r2SCAN meta-GGA run on TiSi2 in Fddd, dissolved Ga, rich limits set by the pure elements or spontaneous vacancies, ignoring other compounds (remark: this method missed its lab check) finished: activation energy for Si-vacancy-mediated diffusion at equilibrium under Ti-rich conditions, referenced to the most stable site = 2.19 eV, Q (V_Si mechanism, equilibrium, Si-rich, from the most stable site) = 2.98 eV
r2SCAN+rVV10 run on HfO2 in the amorphous state, reaction Hf-O + H2 → Hf-H + H-O of one molecule with one Hf-O bond, for one 1.91 Å Hf–O bond selected for low product energy, attacked Hf coordinated by 6 O, leaving O by 2 Hf, Hf–O–Hf angle 140° (remark: barely checked against measurements; a learned potential made the glass; other bonds change too; probably about 0.2 eV too low, to judge by coupled cluster on molecules; the search is unsure in glasses with a metal; the attacked bond doesn't fully break) finished: transition-state energy relative to the gas-phase molecule and pristine glass = 1.69 eV